First-principles data

Calculations on AmICl (Pnma) with r2SCAN+rVV10 yield an I-site Vzz of -8.14 ×10²¹ V/m², an iodine electric field gradient (EFG) asymmetry parameter of 0.06, a magnitude of CQ(I) of 135 MHz, a highest-frequency I NQR line of 40.6 MHz, a Cl-site Vzz of 1.89 ×10²¹ V/m² and a chlorine electric field gradient (EFG) asymmetry parameter of 0.30.

With r2SCAN+rVV10, we obtain for Cu2 Hg1 Se3 Sn1 Te1 (Cm) a Te-site Vzz of 36.0 ×10²¹ V/m² and a tellurium electric field gradient (EFG) asymmetry parameter of 0.85.